Computed values

| compound | space group | system | functional | E_surf [J m-2] |
|---|---|---|---|---|
| Y4Sc3(101) surface | I4/mmm, tetragonal | 3.4 Å film | PET-OMat-S (machine-learned potential) | 1.06 |